Calculated properties

| Compound | Symmetry | Case | Theory | net magnetization [Bohr magnetons per atom] |
|---|---|---|---|---|
| BaLaFeO<sub>4</sub>(1 0 0) surface | I4mm | t<sub>film</sub> = 9.4 Å | HISS | 0.71 |
| MgSnCoF6 | P312 | (11-20) surface, 10.6 Å film | HSE06 | 0.33 |